Crystal	Symmetry	System	Method	Elastic shear modulus [GPa]	Young's modulus E [GPa]
NaCaSi4	R-3m	-	r²SCAN	35	87
Cr2Os7C	P-6m2	-	r²SCAN	237	579
HfCdZn4	F-43m	NSP calculation	r²SCAN	22.8	63.4
AgCu4Ta3O12	P-1	-	r²SCAN+U	84	223